Crystal; Symmetry; Theory; Shortest center-to-vertex distance in the S coordination polyhedron [Å]; Longest S–X distance (X = first-shell neighbor) [Å]
MoReS₃Se; Pm; PBE+D3(BJ); 2.369; 2.451
Cu2SnS3; Cm; r2SCAN meta-GGA; 2.244; 2.519
NbSnS₄; C2/m; PBE+D3(BJ); 2.462; 2.635
HgMnS2; Cm; DFT (PBE); 2.384; 2.577
In₄S₅Se; C2; DFT (PBE); 2.573; 2.793
Pd₂TeSeS₂; Pc; r2SCAN meta-GGA; 2.263; 2.427
Mo₂SbS₂; P2₁/m; DFT (PBEsol); 2.343; 2.549
Mo₄Te₇S; Cm; rev-vdW-DF2; 2.423; 2.451
MnFeP2S6; C2; rev-vdW-DF2; 2.050; 2.055
Cd3HgZn2S6; Cm; r2SCAN meta-GGA; 2.339; 2.589
Zn4Se2STe; Pm; DFT (PBEsol); 2.326; 2.386
TaVS₅; Pm; DFT (PBE); 2.219; 2.883